Simulation summary

Task: estimate the PBEsol on HSE06 geometries result for a complex of germanium incorporated on the aluminum sublattice and sulfur incorporated on the nitrogen sublattice in wurtzite AlN (charge -1, spin 1/2, about Cs symmetry, nucleus: Al with 4 N at 1.86 to 1.91 Å, 4.79 Å from the atom with the most spin, mean of 3 alike) (remark: the sign means little, as η is near 1).
Answer: ²⁷Al CQ -2.24 MHz

Q: What does DD-PBE0 on HSE06 geometries give for C on O's site next to Y on Al's site in α-Al2O3 [R-3c] (charge -1, spin 1/2, about C1 symmetry, nucleus: Al with 5 O at 1.88 to 2.09 Å and 1 C at 1.96 Å, 1.96 Å from the atom with the most spin)?
A: The ²⁷Al CQ is -14.2 MHz and the net spin within the atom's Voronoi cell is 0.006 electrons.

Q: What does DD-PBE0 on HSE06 geometries give for a complex of aluminum incorporated on the silicon sublattice and boron incorporated on the carbon sublattice in 4H-SiC (4H polytype, charge +1, spin 1/2, on the hexagonal site of Si and the quasi-cubic site of C, about Cs symmetry, nucleus: Al with 3 C at 1.93 Å and 1 B at 2.38 Å, part of the defect, 2.38 Å from the atom with the most spin) (remark: this charge is never the stable one; probably depends on the cell's size)?
A: The ²⁷Al CQ is 26.9 MHz and the net spin within the atom's Voronoi cell is 0.002 electrons.